r2SCAN meta-GGA gives WPt12 in Im-3 a density of 20.39 g/cm^3, a ΔE vs. competing phases of 70 meV atom⁻¹, a cohesion energy of 5.93 eV atom⁻¹ and a DOS at E_F of 1.04 per eV per atom.
r2SCAN+rVV10 gives Nd3InC in Pm-3m a bulk modulus of 69 GPa.
r2SCAN+rVV10 predicts that CdZnGe₂As₄ in I4̄, tetragonal has a r2SCAN phonon thermal conductivity in the a direction at 300 K from Boltzmann transport theory of 9.98 W/m-K, a κ_lat,b (300 K, BTE, r2SCAN) of 9.98 W/m-K, a lattice thermal conductivity along the c axis at 300 K (BTE, r2SCAN) of 10.14 W/m-K, a thermal-conductivity-weighted median phonon mean free path at 300 K from r2SCAN BTE calculations of 228.7 nm, an average LTC at 300 K excluding isotope scattering, from r2SCAN Boltzmann transport calculations of 10.20 W/m-K and a four-phonon scattering fraction for heat-carrying modes at 300 K from the Boltzmann transport equation with r2SCAN of 10.6 %.
HSE06 hybrid DFT predicts that Cu2Al2TeSe3 in C2 has a computed band gap of 2.11 eV.
r2SCAN meta-GGA predicts that a (001)-oriented Cu₁₂Al₃Si surface in P4/mmm, tetragonal has a specific surface energy of 1.72 J m-2.
DD-RSH-CAM with spin-orbit coupling gives Li₄ZnTeO₆ in C2, monoclinic a computed band gap of 6.91 eV.
r2SCAN meta-GGA predicts that a (113)-oriented TiTaAl₆ surface in P4/mmm, tetragonal has a specific surface energy of 1.92 J m-2.
r2SCAN+rVV10 predicts that Tb₂Ti₂O₅S₂ in I4/mmm, tetragonal has a bulk modulus of 151 GPa.
Boltzmann transport with scattering in proportion to the density of states (r2SCAN's bands fitted to HSE06's, with spin-orbit coupling) gives CuGePS in R3m (temperature: 600, bands: hse06, doping: 19) an n-type Seebeck coefficient S (10¹⁹ cm⁻³, 600 K, DOS-proportional scattering) of -305 μV K⁻¹ and a p-type Seebeck coefficient S (10¹⁹ cm⁻³, 600 K, DOS-proportional scattering) of 341 μV K⁻¹.
r2SCAN+U+rVV10 predicts that EuMoO₄ in I4₁/a, tetragonal has a net spin moment of 1.17 μB per atom.
HSE06 hybrid DFT predicts that CaLaAgF₆ in P3, trigonal has a computed band gap of 5.51 eV.
r2SCANh predicts that Zn₅TeSe₄ in I4̄, tetragonal has a volume of 23.8 Å^3/atom.